DFT results

Calculations on W3MoGeSi7 in I4mm with r²SCAN yield a density of states within about 0.4 eV of the Fermi level of 0.116 states/eV per atom.